Sr2Ti2O5 (P4/mmm) by PBEsol+DMFT → largest lasting moment of a d shell in the paramagnet 0.180 μB, largest instantaneous moment of a d shell 1.316 μB
TiNbMoCo (Imm2) by PBEsol → transverse speed of sound in a polycrystal 2.769 km/s, elastic Debye temperature 379.2 K
Mo5 N8 V3 (P3̄m1, No. 164), neutral Mo vacancy (site 3 of 3), 32-atom supercell, referenced to the pure elements by r2SCAN → defect formation energy 1.4 eV
Ni1 Ru2 Sc3 Sn3 (P6̄2m, No. 189) by PBEsol → volume 18 Å³ per atom
FeSi (Pm-3m), Os substituting for Fe, 3.12% Os by HSE06 (remark: doubtful) → density of states within about 0.4 eV of the Fermi level 0.061 states/eV per atom
Au3 Sn2 (Fdd2, No. 43) by r2SCAN → density of states within about 0.2 eV of the Fermi level 0.281 states/eV per atom
Hg2SiTe4 (I-4), Ga substituting for Si, 1 in 5 by r2SCAN → lattice constant a 6.140 Å, lattice constant c 12.26 Å, mean distance from the doped site to its 4 nearest neighbours 2.630 Å, change in volume per atom -0.048 %
YIr6Ge3Si (P-6m2), neutral Ir vacancy (12-fold site), 33-atom cell by LDA → density of states within about 0.4 eV of the Fermi level 0.377 states/eV per atom
CsGaP (Immm), (100) surface, 3.8 Å film by r²SCAN+D3(BJ)-ATM+SOC → ionization potential 3.7 eV
As2 Ca1 Pd1 (P2₁/m, No. 11), neutral Ca vacancy, 32-atom simulation cell by r²SCAN+SOC → density of states within about 0.4 eV of the Fermi level 0.374 states/eV per atom
Fe1 V2 W1 (Fm3̄m, No. 225), neutral Fe vacancy, 32-atom supercell, referenced to the pure elements by HSE06 (remark: doubtful: it includes the strain energy of another functional's geometry) → defect formation energy 2.7 eV
Au1 In1 Sn1 (F4̄3m, No. 216), Zn at the In position, 1/8 substitution by r²SCAN+D3(BJ) (remark: doubtful) → density of states within about 0.4 eV of the Fermi level 0.290 states/eV per atom
Ga8 Mg1 Pd6 (R3̄, No. 148) by PBEsol → lowest optical phonon at the zone centre (negative if imaginary) 69.68 cm⁻¹
Bi2 C1 Sc2 Ti2, (001) slab, slab thickness of about 15 Å, indexed in the ordered cell, Sc atoms nearest the surface replaced with La by PBEsol → density of states within about 0.2 eV of the Fermi level 0.740 states/eV per atom
Al1 Ir4, (100) slab, film thickness ~9 Å, {310}-oriented with respect to the parent cubic axes, Co in place of the outermost Ir by HSE06 → density of states within about 0.2 eV of the Fermi level 0.438 states/eV per atom, spin polarisation near the Fermi level -0.38 %, largest spin moment on one atom 2.244 μB
C1 Ga1 Mo2 (R3m, No. 160), N at the C position, 1/7 substitution by HSE06 → density of states within about 0.4 eV of the Fermi level 0.436 states/eV per atom
S6 Te1 Zn7 (R3m, No. 160), neutral Te on the Zn site (site 2 of 7), 42-atom supercell, referenced to the pure elements by PBEsol → defect formation energy 3.7 eV
Cu8 Ga3 In1 Sc2 Ti2 (I4/mmm, No. 139) by PET-OMat-S (machine-learned potential) → volume 15 Å³ per atom
TiIr3O8 (R-3) by PBEsol → density of states within about 0.4 eV of the Fermi level 0.452 states/eV per atom
L12 ZrPt3 (Pm-3m), (111) surface, 4.6 Å film by r2SCAN → surface energy 1.9 J/m²
NiAs-type NiPo (101̄0), 3.6 Å thin film by r2SCAN → density of states within about 0.2 eV of the Fermi level 0.803 states/eV per atom
C4 Ca1 O4 (110) (I4₁/amd, No. 141), 9.7 Å thin film by PBEsol → electron affinity 3.6 eV
Hf1 Mo1 Si4 (P4/mmm, No. 123), neutral Si vacancy (9-fold site), 24-atom supercell, referenced to the pure elements by PET-OMat-S (machine-learned potential) (remark: doubtful: a label or description may not fit the structure that was computed) → defect formation energy 1.8 eV
Cr1 Os2 S8 W5 (P1, No. 1) by HSE06 → energy of formation -0.2 eV per atom
tetragonal CsAgCl₂ (100), 12.4 Å thin film by WC → calculated smallest direct gap 2.513 eV
I1 O1 Sc1, Br at the I position (2-fold site) in a sheet, dopant: Br, 25% by HSE06 → lattice constant a 3.845 Å, lattice constant b 7.161 Å, height between the outermost atoms 6.200 Å, mean distance from the doped site to its 2 nearest neighbours 2.687 Å, change in area per atom -1.003 %
Cd2 Mg1 O4 Zn1 (P1, No. 1) by r2SCAN → mean distance from Mg to its 4 nearest neighbours 1.972 Å
Ag1 Cu8 In6 Pd5 Sn4 (Pm, No. 6) by HSE06 → density of states within about 0.4 eV of the Fermi level 0.305 states/eV per atom
Cu1 Fe1 Sb1 (100) (P4/nmm, No. 129), 5.8 Å thin film by r2SCAN → net moment 1.0 μB per atom
Ni1 Pt1 Rh2 (P4/mmm, No. 123), Ir at the Pt position, 1/8 substitution by r2SCAN (remark: doubtful: the average over energy may be far from the value at the Fermi level itself, and can even change the other way) → spin polarisation near the Fermi level -32.64 %
SrNiH6 (R-3m), (11-20) surface, 7.0 Å film by MACE-MPA-0+D3(BJ) (machine-learned potential) → surface energy 0.9 J/m²
Ge1 Pd5 Sn1 (P4/mmm, No. 123) by PBEsol → density of states within about 0.4 eV of the Fermi level 0.210 states/eV per atom